At the PBEsol + Boltzmann transport level, face-centered cubic Rh(100) with one adsorbed C atom in each surface cell (surface unit cell of area 116 Å²) (remark: the same calculation in r2SCAN missed its lab check) shows a drift-momentum loss fraction 1 − p on electron scattering (specular = 0) of 0.520, a Δρ·d per surface, thick-film limit of 3.49 μΩ cm nm, a diffuse electron scattering cross section per defect of 16.1 Å² and a defect contribution to resistivity times film thickness, relative to the clean surface and normalized to 1 defect/nm² of 1.08 μΩ cm nm.
According to PBEsol + Boltzmann transport, hcp Ru(0001) roughened by a half-monolayer strip of its own atoms between two straight steps (step-to-step spacing L ≈ 14.1 Å, 76 Å² periodic surface cell) (remark: the same calculation in r2SCAN missed its lab check) has a drift-momentum loss fraction 1 − p on electron scattering (specular = 0) of 0.449, a dρ/d(1/t) per surface in the thick-film limit, averaged over transport directions of 3.23 μΩ cm nm, a thickness times the resistivity added by one surface of a thick film, for [11-20] current running along the steps of 1.89 μΩ cm nm and a surface-scattering resistivity × thickness per surface of a thick film, for transport across the steps along [1-100] of 4.55 μΩ cm nm.
According to LAK + Boltzmann transport, bcc Mo(100) with 8.2 F atoms per nm², deposited at random and annealed (mean of 2 samples, 159 Å² surface cell) (remark: the same calculation in r2SCAN missed its lab check; the bare face reconstructs in this cell) has a drift-momentum loss fraction 1 − p on electron scattering (specular = 0) of 0.772 and a Δρ·d per surface, thick-film limit of 10.39 μΩ cm nm.
At the LAK + Boltzmann transport level, face-centered cubic Ir(100) with randomly deposited, annealed O at an areal density of 14.4 atoms/nm² (sample-averaged (N = 2), 118 Å² surface area per cell) (remark: the same calculation in r2SCAN missed its lab check) shows a drift-momentum loss fraction 1 − p on electron scattering (specular = 0) of 0.766 and a Δρ·d per surface, thick-film limit of 5.75 μΩ cm nm.
According to PBEsol + Boltzmann transport, RuAl(110) in the CsCl structure with 8.0 × 10^14 O atoms/cm², deposited at random and then annealed (sample-averaged (N = 2), 101 Å² surface area per cell) (remark: the same calculation in r2SCAN missed its lab check on pure metals) has a drift-momentum loss fraction 1 − p on electron scattering (specular = 0) of 0.762, a dρ/d(1/t) per surface in the thick-film limit, averaged over transport directions of 8.28 μΩ cm nm, a Δρ·d per surface, thick-film limit, I ∥ [001] of 4.71 μΩ cm nm and a Δρ·d per surface, thick-film limit, I ∥ [1-10] of 11.86 μΩ cm nm.